r2SCAN+U run on Cu₂Mo₂O₇ [P-1] finished: formation energy = -1.5 eV per atom
r2SCAN0 run on KZn7Pd7NbF48 [P1] finished: formation energy = -2.1 eV per atom
r2SCAN+rVV10 run on Na₂Si₇As₆ [C2/m] finished: formation energy = -0.2 eV per atom
PBE0 run on beta-Y2Si2O7 [C2/m] finished: formation energy = -3.4 eV per atom
DFT-r2SCAN run on BaAc₂ThGeS₃ [P4/mmm] finished: formation energy = -2.0 eV per atom
r2SCAN+U+rVV10 run on NiMo2O7 [P-1] finished: formation energy = -1.7 eV per atom
DFT-r2SCAN run on TlGaO2 [Ima2] finished: formation energy = -1.6 eV per atom
HSEsol run on Rb₃TlCu₂Nb₂O₂Te₆ [P2₁] finished: formation energy = -1.0 eV per atom